Crystal  Space group  Method  Average partial charge on carbon by Bader partitioning [e]  Average partial charge on hydrogen by Bader partitioning [e]  Average partial charge on oxygen by Bader partitioning [e]  Average partial charge on nitrogen by Bader partitioning [e]  Average partial charge on chlorine by Bader partitioning [e]
triclinic C5H6ClN3O2  P-1  r²SCAN+rVV10  0.59  0.08  -0.52  -0.75  -0.09